Calculated properties

[r2SCAN] magnetite (Fe3O4) (Fd-3m), +2% uniaxial strain along [110]: DOS within ~0.4 eV of EF = 0.407 states/eV per atom, spin polarization around the Fermi energy = -68.50 %, largest on-site spin moment = 3.829 μ_B, ΔE vs. the undeformed cell = -1.271 meV atom⁻¹, uniaxial stress σ (positive in tension) = 2.218 GPa [experiment: unstrained Fe3O4 (Fd-3m): ordered moment = 3.6 μB (single crystal, for Fe, 298 K, B (octahedral) site, possibly 1.2% Ti, room temperature uncertain)]
[SCAN] Al1 Cd1 S1 Sb1 (R3m, No. 160): theoretical band gap = 0.55 eV
[HSE06] Al9 Ni1 Ru2 Ta4 (P4mm, No. 99): cell volume per atom = 15.1 Å^3/atom
[LDA] Co3 Ge3 Ni1 Si1 Ti2 (P1, No. 1), under uniaxial strain of +1% in the [100] direction: DOS within ~0.2 eV of EF = 0.792 states/eV per atom
[PBEsol] Al5 Pt1 Ti4 (P4/m, No. 83): cell volume per atom = 15.5 Å^3/atom
[TM] S1 Se6 Sn1 Zn6 (R3m, No. 160): directionally averaged hole effective mass (harmonic mean) = 2.176 m_0
[r²SCAN+D3(BJ)] Br2 C4 F6 Te1 (C2/c, No. 15), fixed C4Cl2F6Te cell: CBM effective mass = 3.41 m_0
[r2SCAN] C3 Mg2 (Pnnm, No. 58), -2% biaxial strain parallel to (001): cell volume per atom = 12.2 Å^3/atom